DFT results

[PBE+D3(BJ)] Na4Au2CTe (Amm2): volume per atom = 22.9 Å³ per atom
[rev-vdW-DF2] FeNbSe4 (P2/m), at p = 3 GPa: lattice parameter a = 5.659 Å, unit cell dimension b = 3.403 Å, c-axis length = 5.932 Å, mass per unit volume = 6.755 g/cm3, average nearest-neighbor distance = 2.445 Å, d_min(Fe–first shell) = 2.409 Å
[DFT-PBEsol] Sr2TiMnO6 (P4/mmm) (remark: not the ground state; doubtful): density of states N(E) averaged over approximately EF ± 0.2 eV = 0.090 states/eV per atom, DOS spin polarization near EF = 94.78 %
[DFT-r2SCAN] In3PAsSb (Cm), +3% uniaxial strain parallel to [100]: lattice parameter a = 14.94 Å, unit cell dimension b = 4.358 Å, c-axis length = 6.153 Å, mass per unit volume = 5.265 g/cm3, average nearest-neighbor distance = 2.637 Å, d_min(P–first shell) = 2.583 Å
[revPBE] MnCoS (P-43m) (remark: doubtful: it includes the strain energy of another functional's geometry): configurational energy (F-43m ordering taken as zero) = 128.3 meV/atom
[HSE06@PBE] GeBi3SbTe7 (P3m1) (remark: doubtful: the step to a band edge, which was taken from another method's bands, may not hold here): calculated smallest valence-to-conduction band gap at the same k-point = 0.578 eV
[DFT-PBEsol] pyrite-type PtP2 (Pa-3) (remark: doubtful): electron band mass = 0.24 m_0
[DFT-PBEsol] half-Heusler HfNiSi: lattice parameter a = 5.734 Å, mass per unit volume = 9.344 g/cm3, average nearest-neighbor distance = 2.483 Å, d_min(Hf–first shell) = 2.483 Å, d_max from Hf to its first coordination shell = 2.483 Å
[PBE0@PBE] vacancy-ordered double perovskite Cs2HfI6, (110) biaxial strain, ε = +1%: calculated energy band gap = 3.95 eV
[PET-OMAD-S (machine-learned potential)] CdSnSbCl (Amm2): volume per atom = 25.4 Å³ per atom
[GFN1-xTB (tight binding)] GeSi5 (Pmma), -2.4% uniaxial strain parallel to [010]: strain energy = 5.018 meV/atom, uniaxial tensile stress (negative in compression) = -3.028 GPa
[DFT-PBEsol] TaC (F-43m): density of states N(E) averaged over approximately EF ± 0.2 eV = 0.353 states/eV per atom, average Fermi velocity = 7.052 10⁵ m/s
[HSE06@PBE] BiSbTe3, two-dimensional structure, -1.5% in-plane uniaxial strain perpendicular to the shortest lattice vector: calculated smallest valence-to-conduction band gap at the same k-point = 1.345 eV
[GFN1-xTB (tight binding)] CoNi2Si6 (I4/mmm): volume per atom = 14.5 Å³ per atom
[DFT-PBEsol] Mg2CdZn5Se8 (R3m), -3% biaxial strain in the (0001) plane, other dimensions held: electron band mass = 0.11 m_0
[DFT-r2SCAN] ZrSiCSn (P3m1): density of states at the Fermi level = 0.437 states/eV per atom